First-principles data

Formula & System & Functional & Remark & Result \\
\hline
rearranged form of amorphous SiO2 with OH, then modified (added HCl: 1.4 per nm²) & recoil ejection of SiCl(OH) from the surface, kick along the outward normal to the group SiCl(OH) as a whole, which has 2 Si-O bonds to the surface and whose Si lies 2.65 Å below the highest atom, 1.45 nm² cell at 0 K, one trajectory after a recoil of 17.84 eV & r2SCAN molecular dynamics & may be off, as the trajectory didn't conserve energy well; a learned potential made the glass & potential energy gain after 8.22 fs 2.33 eV; potential energy gain after 16.79 fs 5.17 eV; potential energy gain after 28.77 fs 8.12 eV; potential energy gain after 43.65 fs 10.65 eV; potential energy gain after 64.61 fs 12.58 eV; potential energy gain after 108.78 fs 12.79 eV \\
amorphous HfO2 with 6.7 OH per nm² & recoil ejection of Hf from the surface, kick along the outward normal to the Hf atom, which has 7 Hf-O bonds to the surface and lies 4.27 Å below the highest atom, 1.19 nm² cell at 0 K, one trajectory after a recoil of 27.55 eV & r2SCAN molecular dynamics & a learned potential made the glass & potential energy gain after 221.8 fs 20.86 eV; potential energy gain after 248.8 fs 20.64 eV \\
OH-terminated a-Al$_2$O$_3$, reconstructed, then dosed with HF at 7.2 nm⁻² & recoil ejection of AlF2 from the surface, E$_{recoil}$ = 11.28 eV applied to AlF$_2$ as a whole, directed along the outward surface normal, 1 Al-O and 2 Al-F surface bonds, Al 1.99 Å below the topmost atom, 1.11 nm² cell, 0 K, single trajectory & r2SCAN molecular dynamics & may be off, as the trajectory didn't conserve energy well; a learned potential made the glass & potential energy gain after 10.3 fs 1.62 eV; potential energy gain after 19.3 fs 3.31 eV; potential energy gain after 31.3 fs 4.69 eV; potential energy gain after 46.3 fs 5.36 eV; potential energy gain after 62.8 fs 5.64 eV; potential energy gain after 82.3 fs 6.30 eV \\
initially clean asymmetric-dimer Si(100)-p(2×2) with HCl added to a coverage of 3.4 × 10¹⁴ cm⁻² & recoil ejection of H from the surface, H atom 0.52 Å below the topmost atom, with 1 H-Si bond to the surface, 3.722 eV recoil along the outward surface normal, 1.18 nm² cell, 0 K, single trajectory & r2SCAN molecular dynamics & - & potential energy gain after 2.13 fs 1.11 eV; potential energy gain after 4.94 fs 2.51 eV; potential energy gain after 9.17 fs 3.14 eV; potential energy gain after 15.22 fs 3.39 eV \\